{"compound": "reaction SiH* → H* + Si* on Si-terminated Mo3Si(110) precovered with 14.8 Si per nm²", "system": "1.35 nm² surface supercell", "method": "r2SCAN+rVV10//rev-vdW-DF2", "remark": "the same calculation in rev-vdW-DF2 missed its lab check on clean surfaces' barriers; the surface itself rearranges; the layer has a lower arrangement that the search missed", "reverse activation barrier from the separately adsorbed products [eV]": 0.73}
{"compound": "Nb4N3", "space_group": "I4/mmm", "system": "Os migration by the vacancy mechanism, on Nb's site, paired with a vacancy of Nb", "method": "RPBE on r2SCAN geometries", "remark": "not checked against measurements; activation energies built on it missed their lab check", "migration barrier (within the (001) plane) [eV]": 3.12, "upper bound on the migration barrier (in all three dimensions) [eV]": 3.83, "top of the highest hop in which the guest moves (above the lowest guest-vacancy pair) [eV]": 2.63}
{"compound": "a-Ga-Zn-O (cation ratio Ga:Zn = 2:1)", "system": "O atom (bonded to 2 Ga and 1 Zn; 3.03 Å from the defect) at an O vacancy (charge 0; the missing O was bonded to 2 Ga and 2 Zn; nearest metals Zn at 1.6 Å, Zn at 1.6 Å, Ga at 1.9 Å, Ga at 2.5 Å and Ga at 3.5 Å)", "method": "DFT-r2SCAN", "remark": "such values missed their lab check; a learned potential made the glass", "quadrupole coupling C_Q of ¹⁷O [MHz]": 5.14, "field-gradient asymmetry η": 0.82}
{"compound": "NiCl adsorbed on Ni/Si-terminated NiSi(111) precovered with 3.5 N(CH3)2 per nm²", "system": "1.16 nm² cell", "method": "rev-vdW-DF2", "shortest bond from adsorbate Ni to surface Si [Å]": 2.22, "shortest bond from adsorbate Ni to surface Ni [Å]": 2.66, "Ni-Cl bond length within the adsorbate [Å]": 2.15}
{"compound": "rutile TiO2", "space_group": "P42/mnm", "system": "Pt on Ti's site, charge -1, spin 1/2, about D2h symmetry", "method": "DFT-HSE06", "net spin on all the O atoms [electrons]": 0.11, "net spin on all the Pt atoms [electrons]": 0.46, "net spin on all the Ti atoms [electrons]": 0.43}
{"compound": "dissociation of adsorbed CH3CC into adsorbed CH2CC and H on the Co/Si-terminated CoSi2(110) surface", "method": "optB88-vdW//rev-vdW-DF2", "remark": "not checked against measurements", "reaction energy (each species adsorbed separately) [eV]": 0.32}
{"compound": "a-In-Zn-O (cation ratio In:Zn = 1:2)", "system": "O atom (neighbours Zn at 1.99 Å (which has 4 O), Zn at 2.09 Å (4 O), In at 2.10 Å (5 O), In at 2.25 Å (6 O); 1.68 Å from the defect) at an O vacancy (charge +2; the missing O was bonded to 2 In and 2 Zn; nearest metals Zn at 1.9 Å, In at 1.9 Å, Zn at 2.0 Å, In at 2.5 Å and Zn at 3.0 Å)", "method": "LAK on r2SCAN geometries", "remark": "such values missed their lab check; a learned potential made the glass", "quadrupole coupling C_Q of ¹⁷O [MHz]": -2.69, "field-gradient asymmetry η": 0.17}
{"compound": "gaseous Ge(OH)(hfac)", "system": "name: (hexafluoroacetylacetonato)(hydroxo)germanium", "method": "binary-encounter-Bethe (BEB) theory on G0W0 levels//ωB97X-D3(BJ)", "remark": "not checked against measurements", "electron energy at the peak of the ionization cross section [eV]": 100}
{"compound": "a shorted capacitor of polar (Pca21) ZrO2 (001) between Mo(110) electrodes", "system": "8 cation planes thick, bcc Mo strained to fit the film, abrupt single-domain model, polarization counted from cubic fluorite, with 1/2 O removed and 1/2 F added for each outermost cation at its top interface, polarized away from the top interface, at the interface that the polarization points away from", "method": "r2SCAN+rVV10", "remark": "not checked against measurements", "greatest height of the film's O beyond its outermost cations [Å]": 1.39}
{"compound": "HfO2", "system": "O recoil, monoclinic P2_1/c baddeleyite structure with a < b < c and β = 99°, CN = 3 (Hf), 192-atom cell, 0 K, knock-on direction [1 -0.98 0.34], 17° off aiming at a bonded neighbour, line of flight 0.6 Å from the Hf atom 2.0 Å in front, one MD trajectory after a 42.8 eV recoil", "method": "r2SCAN molecular dynamics", "remark": "the pseudopotentials are a few % off in the closest collision", "potential energy over the perfect crystal's (at 27.67 fs) [eV]": 21.86, "potential energy over the perfect crystal's (at 41.05 fs) [eV]": 18.09, "potential energy over the perfect crystal's (at 62.67 fs) [eV]": 25.34, "potential energy over the perfect crystal's (at 94.01 fs) [eV]": 25.69, "potential energy over the perfect crystal's (at 140.43 fs) [eV]": 23.26, "potential energy over the perfect crystal's (at 208.37 fs) [eV]": 18.91}
{"compound": "bixbyite In2O3", "system": "oxygen self-interstitial, charge -2, C3 symmetry, local vibrational mode: the highest of 3, 2-fold degenerate", "method": "HSE06 at r2SCAN's lattice", "remark": "its lab check passed, but had no case like this", "harmonic wavenumber (80-site cell, one k-point) [cm-1]": 707}
{"compound": "3C polytype of SiC (F-43m) in which boron substitutes for 1.56% of the silicon atoms (7.6×10²⁰ dopants per cm³)", "system": "periodic charge-neutral doping, pristine r2SCAN lattice constants, SOC not included", "method": "HSE06 on r2SCAN geometries", "remark": "this method missed its lab check", "calculated change in the band gap on doping (between the host-like band edges) [eV]": -0.060}
{"compound": "monolayer AgGaP2Se6 with a CuInP2S6-type structure", "system": "geometry optimization started from a polar phase", "method": "DFT-PBEsol", "remark": "the same calculation in r2SCAN+rVV10 missed its lab check; it has no polar well", "height of the mobile cation above the layer's middle [Å]": 0.000}
{"compound": "a-In-Zn-O (cation ratio In:Zn = 2:1)", "system": "O atom (neighbours Zn at 1.88 Å (which has 4 O), Zn at 2.01 Å (5 O), In at 2.12 Å (6 O); 2.95 Å from the defect) at an O vacancy (charge +2; the missing O was bonded to 2 In and 1 Zn; nearest metals In at 2.1 Å, Zn at 2.4 Å, In at 3.0 Å, Zn at 3.0 Å and In at 3.2 Å)", "method": "LAK with a full core hole on r2SCAN geometries", "remark": "such values missed their lab check; a learned potential made the glass; includes a lasting rearrangement of the glass", "shift of the onset of the O K-edge absorption (relative to the same atom without the defect) [eV]": -0.48, "shift of the centroid of the O K-edge absorption (relative to the same atom without the defect) [eV]": 0.04}
{"compound": "amorphous In-Ga-Zn oxide (In:Ga:Zn = 1:1:2)", "system": "Ga atom (bonded to 4 O; 3.34 Å from the defect) (the higher in coupling of 2 such) at an O vacancy (charge +2; the missing O was bonded to 2 In and 1 Ga; nearest metals In at 2.3 Å, In at 2.3 Å, Ga at 3.2 Å, Ga at 3.3 Å and Ga at 3.3 Å)", "method": "DFT-r2SCAN", "remark": "such values missed their lab check; a learned potential made the glass; includes a lasting rearrangement of the glass", "quadrupole coupling C_Q of ⁷¹Ga [MHz]": 12.9, "field-gradient asymmetry η": 0.72}
{"compound": "dissociation of adsorbed HCOOH into adsorbed COOH and H on Mo(321) with 1.2 preadsorbed ethylbenzene molecules per nm²", "system": "1.67 nm² cell, PhEt: ethylbenzene", "method": "rev-vdW-DF2", "remark": "not checked against measurements", "reaction energy (each species adsorbed separately) [eV]": -0.62}
{"compound": "wurtzite AlN", "space_group": "P63mc", "system": "B on Al's site next to a vacancy of Al, charge -1, spin 1, about C1 symmetry, nucleus: Al with 4 N at 1.87 to 1.93 Å, 3.02 Å from the atom with the most spin", "method": "DFT-HSE06", "remark": "the isotropic part lacks core polarization", "isotropic ²⁷Al hyperfine coupling a [MHz]": -14.6, "axial ²⁷Al hyperfine coupling b (A∥ = a + 2b) [MHz]": 0.49}
{"compound": "entrance-channel complex of the gas-phase RhCl3 + H2O → RhH(OH)Cl3 oxidative addition", "system": "S = 0", "method": "ωB97X-D3(BJ)", "O-H distance (bond that the reaction breaks) [Å]": 0.97, "O-H Mayer bond order (bond that the reaction breaks)": 0.94, "Rh-O distance (bond that the reaction forms) [Å]": 2.15, "Rh-O Mayer bond order (bond that the reaction forms)": 0.38, "Rh-H distance (bond that the reaction forms) [Å]": 2.56, "Rh-H Mayer bond order (bond that the reaction forms)": 0.00}
{"compound": "SiBr/Mo5Si3(110) (Si-terminated)", "method": "rev-vdW-DF2", "remark": "this method missed its lab check", "formation energy (against SiH4(g), HBr(g) and H2(g)) [eV]": -1.55}
{"compound": "4H-SiC", "system": "tantalum-on-silicon substitution, 4H polytype, charge -1, spin 1, on the quasi-cubic site of Si, about C3v symmetry, nucleus: Si with 4 C at 1.86 to 1.91 Å, 3.31 Å from the atom with the most spin, mean of 3 alike", "method": "DFT-HSE06", "net spin on the atom (in its Voronoi cell) [electrons]": 0.020, "net s spin on the atom (in its PAW sphere) [electrons]": 0.005, "net p spin on the atom (in its PAW sphere) [electrons]": 0.005, "net d spin on the atom (in its PAW sphere) [electrons]": 0.002}
{"compound": "hydrolytic cleavage of the Si-C bond in aqueous SiF3-CH3 (a cluster representing a low-k OSG dielectric)", "system": "1 further explicit water, in pure water, an alternative to the lowest path found, associative path", "method": "r2SCAN-D4/SMD//B3LYP-D4", "remark": "this method missed its lab check; a structure keeps a stray imaginary mode", "Gibbs energy barrier at 25 °C (largest rise from the reactants or any minimum reached first) [kJ/mol]": 144.7}
{"compound": "an intermediate of the gas-phase protolysis PtF6 + CH3OH → Pt(CH3O)F5 + HF", "system": "triplet, whose only reacting bonds are the old Pt-F and the new H-F", "method": "PBE0-D3(BJ)//ωB97X-D3(BJ)", "remark": "not checked against measurements; strong spin-orbit coupling is left out", "enthalpy at 298 K relative to the separated reactants [kJ/mol]": -39.4}
{"compound": "InGaZnO4 in a low-density amorphous state at 4.75 g/cm³", "system": "Ga atom (bonded to 4 O; 3.68 Å from the defect) at an O vacancy holding one H (charge -1; as H on metal; the missing O was bonded to 2 In, 1 Ga and 1 Zn; nearest metals In at 1.7 Å, Ga at 2.0 Å, In at 2.4 Å, Zn at 2.7 Å and Zn at 3.4 Å)", "method": "DFT-r2SCAN", "remark": "such values missed their lab check; a learned potential made the glass; it may ionize in a larger cell; metals trap two of the electrons, and in HSE06 such forms are almost never as stable as charge +1", "quadrupole coupling C_Q of ⁷¹Ga [MHz]": 21.8, "field-gradient asymmetry η": 0.39}
{"compound": "MoS2", "system": "S recoil, 2H, PKA with 3 Mo neighbours, 150 atoms, T = 0 K, r2SCAN+rVV10 lattice, direction [-0.18 -0.82 1 0.12], 50° from the closest bond vector, passing 0.8 Å from the Mo atom 3.9 Å ahead, one run with E_PKA = 24.8 eV", "method": "DFT-r2SCAN", "remark": "not checked against measurements", "potential energy over the perfect crystal's (at the trajectory's highest frame) [eV]": 20.67}
{"compound": "amorphous In-Ga oxide (In:Ga = 2:1)", "system": "O atom (of a hydroxyl; neighbours Ga at 1.93 Å (which has 5 O), In at 2.21 Å (6 O), Ga at 2.34 Å (5 O); H at 0.983 Å; 0.98 Å from the defect) at interstitial H (charge +1; as a hydroxyl; nearest metals Ga at 2.4 Å, In at 2.6 Å, Ga at 2.8 Å, Ga at 2.9 Å and In at 3.0 Å)", "method": "HSE06 on r2SCAN geometries", "remark": "such values missed their lab check; a learned potential made the glass; the sign means little, as η is near 1", "quadrupole coupling C_Q of ¹⁷O [MHz]": 5.34, "field-gradient asymmetry η": 0.97}
{"compound": "Zn solute at the fcc Rh Σ3 (112)[1-10] STGB", "system": "solute coverage 1.41 atoms/nm²", "method": "RPBE", "remark": "the same calculation in r2SCAN missed its lab check", "segregation energy from its most stable site in bulk Rh (negative if bound) (most stable site) [eV]": -0.10}
{"compound": "slab of Ge(111) whose top-layer atoms are each capped with one Cl", "system": "etch step F(g) → F (on the site's own Ge), with none of the surface's bonds parted (the first reaction of F• near the Ge-Ge back bond of (*Ge)3GeCl), 1.25 nm² supercell", "method": "RPBE//r2SCAN+rVV10", "remark": "r2SCAN+rVV10 missed its lab check on barriers; a barrierless path may exist; a state is metallic, and so sensitive to the k-mesh; another bond may react more easily; semilocal DFT tends to lower or remove radicals' barriers; the etchant has already bound at the start; the saddle may be that of another motion", "activation barrier (from the start of the path) [eV]": 0.09, "transition-state energy (relative to the separated reactants) [eV]": -2.21}
{"compound": "α-quartz SiO2(10-10) with 7.6 vicinal silanols per nm², after adsorbing 3.1 HF per nm²", "system": "surface unit cell of 1.31 nm²", "method": "r2SCAN+rVV10", "remark": "from a provisional projection", "mean ICOHP of the intact back bonds to O before the modification (surface Si bonded to 1 F of the added atoms) [eV]": -9.04, "mean ICOHP of the intact back bonds to O after the modification (surface Si bonded to 1 F of the added atoms) [eV]": -9.24}
{"compound": "TaSi2", "space_group": "P6222", "system": "interstitial H next to a vacancy of Ta", "method": "r2SCAN + defect scattering theory", "remark": "not checked against measurements", "residual resistivity in the dilute limit (averaged over directions) [μΩ cm per at.%]": 65.5, "residual resistivity in the dilute limit (along a) [μΩ cm per at.%]": 81.6, "residual resistivity in the dilute limit (along c) [μΩ cm per at.%]": 33.3}
{"compound": "Al2SbAs", "space_group": "P-4m2", "system": "potassium-on-aluminum substitution, alloy with ordered site occupancies", "method": "DD-RSH-CAM", "remark": "spin-orbit coupling matters here, and is left out", "transition level above valence band (-1/-2) [eV]": 0.94, "transition level below conduction band (-1/-2) [eV]": 0.48}
{"compound": "ligand redistribution Co(CH2CHCH2)(CO)3(g) + SiH2I2(g) → CoI(CO)3(g) + SiH2ICH2CHCH2(g)", "method": "ωB97X-D3(BJ)", "Co-I distance (new bond in the first product) [Å]": 2.45, "Co-I Mayer bond order (new bond in the first product)": 1.01, "Hirshfeld charge on the Co in the first product [e]": 0.02, "Si-C distance (new bond in the second product) [Å]": 1.87, "Si-C Mayer bond order (new bond in the second product)": 1.06, "Hirshfeld charge on the Si in the second product [e]": 0.29}
{"compound": "amorphous oxide with a metal composition of In:Ga:Zn = 3:1:2", "system": "O atom (neighbours Ga at 1.98 Å (which has 4 O), Zn at 2.11 Å (4 O), In at 2.12 Å (5 O), Ga at 2.22 Å (5 O); 2.39 Å from the defect) at an O vacancy (charge 0; the missing O was bonded to 3 In and 1 Ga; nearest metals In at 1.5 Å, Ga at 1.8 Å, In at 2.3 Å, In at 2.4 Å and Zn at 3.0 Å)", "method": "HSE06 on r2SCAN geometries", "remark": "such values missed their lab check; a learned potential made the glass; it may ionize in a larger cell", "quadrupole coupling C_Q of ¹⁷O [MHz]": 3.69, "field-gradient asymmetry η": 0.50}